{"formula": "rock-salt magnesia", "case": "N incorporated on the O sublattice next to Sc incorporated on the Mg sublattice (N_O–Sc_Mg), in its lowest form at each charge", "xc": "HSE06 hybrid DFT", "remark": "not checked against measurements", "change in formation energy at a hydrostatic volume change of -1.5% (charge 0) [meV]": 108, "change in formation energy at a hydrostatic volume change of +1.5% (charge 0) [meV]": -103, "change in formation energy at -2% biaxial strain in the (001) plane in the most favourable orientation (charge 0) [meV]": 205, "change in formation energy at +2% biaxial strain in the (001) plane in the most favourable orientation (charge 0) [meV]": -177, "change in formation energy at -1% strain under uniaxial stress along [110] in the most favourable orientation (charge 0) [meV]": 45, "change in formation energy at +1% strain under uniaxial stress along [110] in the most favourable orientation (charge 0) [meV]": -46}
{"formula": "β-gallia", "case": "Zr incorporated on the Ga sublattice next to the Ga vacancy (Zr_Ga–V_Ga), in its lowest form at each charge", "xc": "HSE06 hybrid DFT", "remark": "not checked against measurements", "change in formation energy at a hydrostatic volume change of -1.5% (charge -2, Fermi level at the valence band top) [meV]": 156, "change in formation energy at a hydrostatic volume change of +1.5% (charge -2, Fermi level at the valence band top) [meV]": -169, "change in formation energy at -2% biaxial strain in the (001) plane (charge -2, Fermi level at the valence band top) [meV]": 60, "change in formation energy at +2% biaxial strain in the (001) plane (charge -2, Fermi level at the valence band top) [meV]": -399, "change in formation energy at -1% strain under uniaxial stress along [100] (charge -2, Fermi level at the valence band top) [meV]": 81, "change in formation energy at +1% strain under uniaxial stress along [100] (charge -2, Fermi level at the valence band top) [meV]": -95}
{"formula": "wurtzite aluminum nitride", "sg": "P6_3mc, hexagonal", "case": "Li incorporated on the Al sublattice next to S incorporated on the N sublattice (Li_Al–S_N), in its lowest form at each charge", "xc": "HSE06 hybrid DFT", "remark": "not checked against measurements", "change in formation energy at a hydrostatic volume change of -1.5% (charge +1, Fermi level at the valence band top) [meV]": 261, "change in formation energy at a hydrostatic volume change of +1.5% (charge +1, Fermi level at the valence band top) [meV]": -263, "change in formation energy at -2% biaxial strain in the (001) plane (charge +1, Fermi level at the valence band top) [meV]": 434, "change in formation energy at +2% biaxial strain in the (001) plane (charge +1, Fermi level at the valence band top) [meV]": -499, "change in formation energy at -1% strain under uniaxial stress along [100] in the most favourable orientation (charge +1, Fermi level at the valence band top) [meV]": 63, "change in formation energy at +1% strain under uniaxial stress along [100] in the most favourable orientation (charge +1, Fermi level at the valence band top) [meV]": -91}
{"formula": "c-silicon", "case": "substitutional Pt impurity next to a substitutional Sn impurity (Pt_Si–Sn_Si), in its lowest form at each charge", "xc": "HSE06 hybrid DFT", "remark": "the spin is unsure", "change in formation energy at a hydrostatic volume change of -1.5% (charge 0) [meV]": 83, "change in formation energy at a hydrostatic volume change of +1.5% (charge 0) [meV]": -82, "change in formation energy at -2% biaxial strain in the (001) plane in the most favourable orientation (charge 0) [meV]": -137, "change in formation energy at +2% biaxial strain in the (001) plane in the most favourable orientation (charge 0) [meV]": -303, "change in formation energy at -1% strain under uniaxial stress along [110] in the most favourable orientation (charge 0) [meV]": -29, "change in formation energy at +1% strain under uniaxial stress along [110] in the most favourable orientation (charge 0) [meV]": -162}
{"formula": "ZB gallium(III) arsenide", "case": "Sn incorporated on the Ga sublattice next to Zn incorporated on the Ga sublattice (Sn_Ga–Zn_Ga), in its lowest form at each charge", "xc": "HSE06 hybrid DFT", "change in formation energy at a hydrostatic volume change of -1.5% (charge 0) [meV]": 70, "change in formation energy at a hydrostatic volume change of +1.5% (charge 0) [meV]": -68, "change in formation energy at -2% biaxial strain in the (001) plane in the most favourable orientation (charge 0) [meV]": 102, "change in formation energy at +2% biaxial strain in the (001) plane in the most favourable orientation (charge 0) [meV]": -109, "change in formation energy at -1% strain under uniaxial stress along [110] in the most favourable orientation (charge 0) [meV]": 24, "change in formation energy at +1% strain under uniaxial stress along [110] in the most favourable orientation (charge 0) [meV]": -27}
{"formula": "polar orthorhombic hafnium dioxide", "sg": "Pca2_1, orthorhombic", "case": "F incorporated on the O sublattice next to Y incorporated on the Hf sublattice (F_O–Y_Hf), in its lowest form at each charge", "xc": "HSE06 hybrid DFT", "remark": "the supercell may bias an open shell's anisotropy; not checked against measurements", "change in formation energy at a hydrostatic volume change of -1.5% (charge +1, Fermi level at the valence band top) [meV]": 152, "change in formation energy at a hydrostatic volume change of +1.5% (charge +1, Fermi level at the valence band top) [meV]": -153, "change in formation energy at -2% biaxial strain in the (001) plane (charge +1, Fermi level at the valence band top) [meV]": 247, "change in formation energy at +2% biaxial strain in the (001) plane (charge +1, Fermi level at the valence band top) [meV]": -229, "change in formation energy at -1% strain under uniaxial stress along [100] (charge +1, Fermi level at the valence band top) [meV]": 18, "change in formation energy at +1% strain under uniaxial stress along [100] (charge +1, Fermi level at the valence band top) [meV]": -25}